{"compound": "Co(0001) (clean surface)", "system": "reaction HfCl4 → HfCl3* + Cl* at a full inhibitor layer of acetylacetone (enol) (bound by Hacac → C5H7O2* + ½ H2; 2.7 per nm²), A = 1.47 nm², P = 10 Pa", "method": "transition-state theory on optB88-vdW//r2SCAN+rVV10", "remark": "not checked against measurements; from a constrained structure, not a true saddle; the inhibitors move aside, over an unknown barrier; the product can fall back, so it assumes a further step that takes 1 s; the top may be a constrained point on the way into the layer; with estimated vibrations", "lg(r_net / s⁻¹) per site, competing pathways excluded, T = 150 °C": -1.4, "lg(r_net / s⁻¹) per site, competing pathways excluded, T = 250 °C": -3.5, "lg(r_net / s⁻¹) per site, competing pathways excluded, T = 350 °C": -4.9}
{"compound": "amorphous SiO2 with 4.1×10¹⁴ OH/cm²", "system": "reaction O-H* + Mo(C6H6)2 → O-Mo(C6H6)(C6H6·H)* at a full inhibitor layer of (dimethylamino)trimethylsilane (bound by SiMe3(NMe2) + H* → SiC3H9* + C2H7N; 2.8 per nm²), A = 1.45 nm², P = 10 Pa", "method": "transition-state theory on optB88-vdW//r2SCAN+rVV10", "remark": "not checked against measurements; a spectator ligand has slipped on or left its metal; a structure isn't fully relaxed; one patch of a glass that a learned potential made; the product can fall back, so it assumes a further step that takes 1 s; the slab has a lower form; with estimated vibrations", "lg(r_net / s⁻¹) per site, competing pathways excluded, T = 150 °C": -30.8, "lg(r_net / s⁻¹) per site, competing pathways excluded, T = 250 °C": -27.1, "lg(r_net / s⁻¹) per site, competing pathways excluded, T = 350 °C": -25.0}
{"compound": "Ru(0001) (clean surface)", "system": "reaction Ru(dmbd)(CO)3 → C9H9O3Ru* + H* (by C-H scission; Ru(dmbd)(CO)3 = tricarbonyl(2,3-dimethylbutadiene)ruthenium) at a full inhibitor layer of trimethoxy(propyl)silane (bound by Si(nPr)(OMe)3 → SiC6H15O3* + ½ H2; 1.9 per nm²), A = 1.57 nm², P = 10 Pa", "method": "transition-state theory on optB88-vdW//r2SCAN+rVV10", "remark": "not checked against measurements; an unconfirmed saddle; assumes that the H is carried off; the inhibitors move aside, over an unknown barrier; with estimated vibrations", "lg(r_net / s⁻¹) per site, competing pathways excluded, T = 150 °C": -13.7, "lg(r_net / s⁻¹) per site, competing pathways excluded, T = 250 °C": -11.6, "lg(r_net / s⁻¹) per site, competing pathways excluded, T = 350 °C": -10.2}
{"compound": "wurtzite CoO(0001) with 5.7 bridging OH per nm² (a model of cobalt's native oxide)", "system": "reaction OH* + AcOH → OAc* + H2O (AcOH = acetic acid), 1.40 nm² cell, gas at 10 Pa", "method": "transition-state theory on r2SCAN+rVV10", "remark": "this method missed its lab check on sticking probabilities; an upper limit; no saddle was found; with estimated vibrations", "lg(r_net / s⁻¹) per site, competing pathways excluded, T = 150 °C": 4.5, "lg(r_net / s⁻¹) per site, competing pathways excluded, T = 250 °C": 4.5, "lg(r_net / s⁻¹) per site, competing pathways excluded, T = 350 °C": 4.4, "lg(r_net / s⁻¹) per site, competing pathways excluded, T = 450 °C": 4.4}
{"compound": "amorphous MoO3 with 4.1 OH per nm² (a model of molybdenum's native oxide)", "system": "reaction C3H9OSi* + H* → C3H10OSi at a full inhibitor layer of (dimethylamino)trimethylsilane (bound by SiMe3(NMe2) + H* → SiC3H9* + C2H7N; 2.7 per nm²), 1.46 nm² cell", "method": "transition-state theory on optB88-vdW//r2SCAN+rVV10", "remark": "r2SCAN+rVV10 missed its lab check on layers' densities and losses; an approximate top, which may be no true saddle; one patch of a glass that a learned potential made; the loss may only thin the layer; with estimated vibrations", "lg(r_net / s⁻¹) per site, competing pathways excluded, T = 150 °C": 1.0, "lg(r_net / s⁻¹) per site, competing pathways excluded, T = 250 °C": 3.3, "lg(r_net / s⁻¹) per site, competing pathways excluded, T = 350 °C": 5.0, "lg(r_net / s⁻¹) per site, competing pathways excluded, T = 450 °C": 6.2}
{"compound": "amorphous HfO2 with 6.7×10¹⁴ OH/cm²", "system": "reaction C4H9S* + H* → BuSH at a full inhibitor layer of butanethiol (bound by BuSH + OH* → C4H9S* + H2O; 3.3 per nm²), 1.19 nm² of surface per supercell", "method": "transition-state theory on HSE06-D3(BJ)//r2SCAN+rVV10", "remark": "r2SCAN+rVV10 missed its lab check on layers' densities and losses; one patch of a glass that a learned potential made", "lg(r_net / s⁻¹) per site, competing pathways excluded, T = 150 °C": -11.1, "lg(r_net / s⁻¹) per site, competing pathways excluded, T = 250 °C": -5.5, "lg(r_net / s⁻¹) per site, competing pathways excluded, T = 350 °C": -1.8, "lg(r_net / s⁻¹) per site, competing pathways excluded, T = 450 °C": 0.9}
{"compound": "W(110) (clean surface)", "system": "reaction SiH(NMe2)3 → Si(NMe2)3* + H* (SiH(NMe2)3 = tris(dimethylamino)silane), A = 1.13 nm², P = 10 Pa", "method": "transition-state theory on rev-vdW-DF2//r2SCAN+rVV10", "remark": "this method missed its lab check on sticking probabilities; an upper limit; no saddle was found", "lg(r_net / s⁻¹) per site, competing pathways excluded, T = 150 °C": 4.3, "lg(r_net / s⁻¹) per site, competing pathways excluded, T = 250 °C": 4.3, "lg(r_net / s⁻¹) per site, competing pathways excluded, T = 350 °C": 4.2, "lg(r_net / s⁻¹) per site, competing pathways excluded, T = 450 °C": 4.2}
{"compound": "amorphous TiO2 with 4.1×10¹⁴ OH/cm²", "system": "reaction C6H11O* + H2O → C6H12O + OH* at a full inhibitor layer of 3-hexyne (bound by hexyne + H* → C6H11*; 2.7 per nm²), A = 1.46 nm², P = 10 Pa", "method": "transition-state theory on HSE06-D3(BJ)//r2SCAN+rVV10", "remark": "r2SCAN+rVV10 missed its lab check on layers' densities and losses; one patch of a glass that a learned potential made; the loss may only thin the layer", "lg(r_net / s⁻¹) per site, competing pathways excluded, T = 150 °C": -1.9, "lg(r_net / s⁻¹) per site, competing pathways excluded, T = 250 °C": -1.4, "lg(r_net / s⁻¹) per site, competing pathways excluded, T = 350 °C": -1.1, "lg(r_net / s⁻¹) per site, competing pathways excluded, T = 450 °C": -0.9}